[r2SCAN+rVV10] NiSc2Si in Fm-3m, cubic: calculated density = 4.45 g/cm3, cohesive energy per atom = 5.12 eV per atom, DOS at the Fermi level = 0.449 per eV per atom